DFT results

PET-OMAD-S (machine-learned potential) run on Tl2WCl6 (Fm-3m, No. 225) finished: E_f = -0.91 eV atom⁻¹
LDA run on Ba2ZrTiO6 (Fm-3m, No. 225) finished: E_f = -3.62 eV atom⁻¹
r²SCAN+rVV10 run on Sn3SSe5 (Cm, No. 8) (remark: doubtful: it includes the strain energy of another functional's geometry) finished: E_f = -0.46 eV atom⁻¹
r²SCAN+SOC run on C40 TaSi2 (P6222, No. 180) (remark: doubtful: it includes the strain energy of another functional's geometry) finished: E_f = -0.45 eV atom⁻¹ [experimental value: formation enthalpy = -119.3 kJ/mol, or -0.4122 eV/atom (298 K)]
LDA run on Mg10Al3In (Cm) (remark: doubtful: it includes the strain energy of another functional's geometry) finished: E_f = 0.01 eV atom⁻¹
LDA run on In2GaAl2P5 (R3m, No. 160) (remark: doubtful: it includes the strain energy of another functional's geometry) finished: E_f = -0.40 eV atom⁻¹
rev-vdW-DF2 run on SnZnSe2 (R3m, No. 160), 2D sheet, 1 layer (remark: doubtful: it includes the strain energy of another functional's geometry) finished: E_f = -0.34 eV atom⁻¹
rSCAN run on rhombohedral Bi2Se3 (remark: doubtful: it includes the strain energy of another functional's geometry) finished: E_f = -0.41 eV atom⁻¹ [experimental value: formation enthalpy = -139.95 kJ/mol]
r²SCAN run on Ba2Sr2Mg2P3Cl3 (Cm, No. 8) (remark: doubtful: it includes the strain energy of another functional's geometry) finished: E_f = -1.56 eV atom⁻¹
r²SCAN run on Si2C (C2221, No. 20) finished: E_f = 0.39 eV atom⁻¹
PBE run on Fe2CoO3 (I4/mmm, No. 139) (remark: doubtful: it includes the strain energy of another functional's geometry) finished: E_f = -0.88 eV atom⁻¹
r²SCAN run on LuZrPtAu3 (Cm, No. 8) (remark: doubtful: it includes the strain energy of another functional's geometry) finished: E_f = -0.92 eV atom⁻¹
vdW-DF-cx run on ε-MoO3 finished: E_f = -2.01 eV atom⁻¹ [experimental value: MoO3 (orthorhombic, Pnma): formation enthalpy = -745.17 kJ/mol, or -1.9308 eV/atom (298.15 K, combustion calorimetry)]
PET-OMat-S (machine-learned potential) run on AuCd (R-3m, No. 166) finished: E_f = -0.10 eV atom⁻¹ [experimental value: AuCd (phase not stated): formation enthalpy = -9.28 kcal/mol (298.15 K)]
SCAN run on Nb3C2 (P4/mbm, No. 127) (remark: doubtful: it includes the strain energy of another functional's geometry) finished: E_f = -0.26 eV atom⁻¹
SevenNet-0 (machine-learned potential) run on Mg2CdZn3O6 (R3, No. 146) finished: E_f = -1.79 eV atom⁻¹
r²SCAN run on Cu2Sb (P4/nmm, No. 129) (remark: doubtful: it includes the strain energy of another functional's geometry) finished: E_f = 0.03 eV atom⁻¹ [experimental value: formation enthalpy = -2.75 kcal/mol]
PBE run on HgZn5S4Se2 (Cm, No. 8) finished: E_f = -0.66 eV atom⁻¹
LDA run on ScGa2Al3N6 (C2/m, No. 12) finished: E_f = -1.24 eV atom⁻¹
PBEsol run on MgZnAl4S8 (F-43m, No. 216) finished: E_f = -1.15 eV atom⁻¹
PBEsol run on ScGaP2O8 (P-4, No. 81) finished: E_f = -2.51 eV atom⁻¹
PBE run on TaNiSi (F-43m, No. 216) (remark: doubtful: it includes the strain energy of another functional's geometry) finished: E_f = -0.32 eV atom⁻¹
PET-OMat-S (machine-learned potential) run on Ca2InN (Cmcm) finished: E_f = -0.72 eV atom⁻¹
PET-OMAD-S (machine-learned potential) run on ZrTiN2 (Pmmn, No. 59) finished: E_f = -1.92 eV atom⁻¹